First-principles data

At the RPBE level, a gallium dangling bond back-bonded to three nitrogen atoms near the interface of SiO₂ on polar Al₀.₂₅Ga₀.₇₅N faces (0.6 Å into the Al0.25Ga0.75N from interface 1, the metal face, (0001), of Al0.25Ga0.75N against SiO2, total charge 0, reaction: among the atoms of Ga-H + HF, a step that breaks Ga-H and F-H and forms Al-F and H-H) (remark: one path at one site in one model; an end point may not be fully relaxed; the path dips below its start; not checked against measurements) shows an energy of the reaction's starting structure, taking the isolated uncharged passivated site plus HF in vacuum as zero of 0.06 eV.